Calculated properties

Pt2Ag3, (110) film, about 9 Å thick ({210} on the underlying cubic axes), with Au for the outermost Ag
functional: r²SCAN
WF: 5.0 eV

La2Ag2O5 (C2/m), (100) surface, 12.3 Å film
functional: HSE06
remark: doubtful
WF: 4.8 eV

(110)-oriented BaLa2Zn3 surface (#123), slab thickness = 10.7 Å
functional: AM05
WF: 1.6 eV

(110)-oriented Zr5Fe4Rh surface (#123), slab thickness = 8.9 Å
functional: HSE06
remark: doubtful
WF: 4.1 eV

BaZn2Sb2, (100) film, about 13 Å thick (on the ordered crystal's own axes), with Hg for the outermost Zn
functional: SOGGA
WF: 4.1 eV

V4Mo5 (C2/m), (110) surface, 14.9 Å film
functional: PBEsol
WF: 4.1 eV

Zn4Al, (10-11)-oriented film, ~10 Å thick ({733} of the parent cubic lattice), outermost Zn replaced by Cd
functional: BEEF-vdW
WF: 4.4 eV

(010)-oriented Ru2AgCu3 surface (#38), slab thickness = 3.8 Å
functional: PBEsol
WF: 4.5 eV

Ti2TaIr, (110)-oriented film, with a thickness of about 9 Å
functional: GAM
WF: 4.1 eV

PtAu3 (P4/mmm), (110) surface, 8.1 Å film
functional: TM
WF: 5.2 eV

(110)-oriented ZrTaIr2 surface (#123), slab thickness = 6.3 Å
functional: PBEsol
WF: 4.2 eV

(001)-oriented V5Al2 surface (#12), slab thickness = 13.2 Å
functional: r²SCAN
WF: 3.6 eV

(110)-oriented TaPt5 surface (#12), slab thickness = 14.1 Å
functional: mBEEF
WF: 5.5 eV

(100)-oriented HfTaC2 surface (#129), slab thickness = 8.0 Å
functional: HSE12s
WF: 3.6 eV

(10-10)-oriented PtAu2 surface (#164), slab thickness = 12.2 Å
functional: PBEsol
WF: 5.3 eV

(11-20)-oriented VSnO2 surface (#166), slab thickness = 4.6 Å
functional: HSE03
remark: doubtful: this k-mesh is coarse for a metal
WF: 4.0 eV

Ni5Ga2Si (I4/mmm), (100) surface, 5.4 Å film
functional: PBEsol
WF: 4.8 eV

(10-10)-oriented HfCuZn surface (#189), slab thickness = 17.5 Å
functional: vdW-DF3-opt2
WF: 4.2 eV

(001)-oriented TiPt2Zn2 surface (#12), slab thickness = 13.3 Å
functional: r²SCAN
WF: 4.6 eV

(010)-oriented TiTaMo3 surface (#42), slab thickness = 9.1 Å
functional: PBEsol
WF: 4.7 eV

(100)-oriented Pd3Cu7 surface (#12), slab thickness = 6.4 Å
functional: r²SCAN
remark: doubtful
WF: 4.4 eV

(010)-oriented Si3CSn2 surface (#8), slab thickness = 7.7 Å
functional: PBEsol
WF: 4.6 eV

(100)-oriented RbKSc2As2O surface (#107), slab thickness = 10.8 Å
functional: r²SCAN+D3(BJ)-ATM
WF: 2.5 eV

Ba2Cu3Se2O2 (I4/mmm), (100) surface, 6.0 Å film
functional: PBEsol
remark: doubtful
WF: 3.8 eV